At the r²SCAN level, Fe₂Ni₈B (#71) shows an E_f of -0.05 eV/atom. According to r²SCAN, Ba₂ZnSe₂F₂ (#115) has a conduction-band effective mass parallel to the ab plane of 0.27 m₀ and an electron effective mass along c of 0.74 m₀.